Simulation summary

crystal & space group & system & method & remark & result \\
\hline
AuMgRuTa & F-43m, no. 216 & with the lattice vectors of MgTaRuIr & r2SCAN & - & electronic density of states near the Fermi level (within about 0.2 eV) 0.679 states/eV per atom; mean Fermi speed 4.075 10⁵ m/s; elastic constant C11 232.7 GPa; elastic constant C12 264.1 GPa; elastic constant C44 95.32 GPa \\
NbWRu2Ni4Si10 & C2 & - & MACE-MPA-0 (machine-learned potential) & - & compression modulus 166 GPa \\
CoMn5Pd3Pt & P4mm, no. 99 & - & MACE-MPA-0 (machine-learned potential) & - & compression modulus 158 GPa \\
BaInO6SrV & F-43m, no. 216 & - & r2SCAN & doubtful & hole effective mass (harmonic mean over directions) 1.267 m_0 \\